formula	symmetry	case	functional	remark	result
wurtzite ZnTe	P63mc	-2% uniaxial strain along [0001]	PBE	-	lowest optical phonon at the zone centre (negative if imaginary) 32.42 cm⁻¹
rhombohedral aluminium oxide (Al2O3)	R3m	+1.5% biaxial strain in the (0001) plane, other dimensions held	rigid-ion Morse (force field)	-	lowest optical phonon at the zone centre (negative if imaginary) 200.8 cm⁻¹
trigonal ordered AlAs0.5Sb0.5	P3m1	-2% biaxial strain in the (0001) plane	PBEsol	-	lowest optical phonon at the zone centre (negative if imaginary) 50.83 cm⁻¹
hexagonal magnesium germanium nitride (MgGeN2)	P-6m2	-	PET-OMat-S (machine-learned potential)	-	lowest optical phonon at the zone centre (negative if imaginary) -82.90 cm⁻¹
trigonal ZrWC	P3m1	-	SevenNet-0 (machine-learned potential)	-	lowest optical phonon at the zone centre (negative if imaginary) 127.7 cm⁻¹
tetragonal tantalum dioxide fluoride (TaO2F)	P4/mmm	-	PBE	-	lowest optical phonon at the zone centre (negative if imaginary) -143.7 cm⁻¹
tetragonal ordered MgS0.5Se0.5	P-4m2	+2.4% biaxial strain in the (001) plane	PBE	-	lowest optical phonon at the zone centre (negative if imaginary) 108.6 cm⁻¹; mean electronic relative permittivity 4.362; long-wavelength refractive index (mean over directions) 2.089; birefringence (extraordinary less ordinary index) -0.005
ZnSnH6	Imma	-	PET-OMat-S (machine-learned potential)	-	lowest optical phonon at the zone centre (negative if imaginary) -78.10 cm⁻¹
trigonal InGa2Al3N6	P3m1	-2.4% biaxial strain in the (10-10) plane	PBE	-	lowest optical phonon at the zone centre (negative if imaginary) 64.84 cm⁻¹; mean electronic relative permittivity 5.462; long-wavelength refractive index (mean over directions) 2.337
trigonal GaB3N2As2	P3m1	-	GFN1-xTB (tight binding)	-	lowest optical phonon at the zone centre (negative if imaginary) -99.60 cm⁻¹
NiAs-type manganese monoselenide	-	-1% biaxial strain in the (0001) plane	PET-OMat-S (machine-learned potential)	-	lowest optical phonon at the zone centre (negative if imaginary) 130.6 cm⁻¹
zinc-blende InAs	F-43m	-3% biaxial strain in the (001) plane, other dimensions held	PBEsol	doubtful: the smearing may have much effect on the result	lowest optical phonon at the zone centre (negative if imaginary) 225.1 cm⁻¹